Simulation summary

Compound & Space group & Case & Theory & Remark & Surface energy σ [J/m2] \\
\hline
yttrium gallium oxide (Y4Ga2O) & P2_1/m & (10-1) slab & DFT (r2SCAN) & - & 0.98 \\
Hf3FeN & Cmcm & (131) surface & DFT (r2SCAN) & - & 2.19 \\
TbBr (terbium monobromide) & R-3m & (0001) slab & r2SCAN+rVV10 & - & 0.12 \\
intermetallic MgAg7Zn4(110) slab & Cmmm & - & DFT (r2SCAN) & - & 1.04 \\
scandium zirconium nitride (ScZr4N4) & I4/m & (110) slab & DFT (r2SCAN) & - & 2.07 \\
L10 iron platinum(201) slab & - & - & DFT (r2SCAN) & - & 2.16 \\
ordered K0.5Na1.5Al2S3(021) slab & C2/m & - & r2SCAN+rVV10 & - & 0.62 \\
niobium telluride (NbTe3) & P2_1/m & (102) slab & r2SCAN+rVV10 & perhaps lowered by a distortion & 0.16 \\
intermetallic Fe4Ni(12-35) slab & R-3m & - & DFT (r2SCAN) & - & 2.56 \\
Bi14Mo5O36 & C2 & (401) surface & DFT (r2SCAN) & - & 0.56 \\
Pd4GeSb(001) slab & Pnma & - & DFT (r2SCAN) & - & 0.97 \\
calcium aluminum nitride (Ca3Al3N5) & P-1 & (100) slab & DFT (r2SCAN) & - & 1.36 \\
stannite Cu2CdGeTe4(112) slab & - & - & r2SCAN+rVV10 & may be polar & 0.51 \\
quadruple perovskite SrCu3Fe4O12(301) slab & Im-3 & - & DFT (r2SCAN) & - & 1.22 \\
Hg2BeTe3 & Cc & (22-1) surface & r2SCAN+rVV10 & - & 0.40 \\
intermetallic Ta3W2(107) slab & I4/mmm & - & DFT-PBEsol & - & 3.12 \\